1. MoSi2-type AlAu2 (I4/mmm, No. 139): PBEsol volume 16.1 Å^3/atom
2. Bi2Co2Ga2O9 (Pbam): PBE+U formation energy from the elements -1.73 eV atom⁻¹
3. ZrV3N4 (R-3m), at 2 GPa: PBE a-axis lattice constant 3.010 Å, cell parameter along the c axis 29.06 Å, density 6.556 g/cm³, mean nearest-neighbour distance 2.095 Å, average distance from the V site to its 6 nearest neighbors 2.081 Å
4. ZrSnO4 (C2): mBJ average electron effective mass 0.92 m0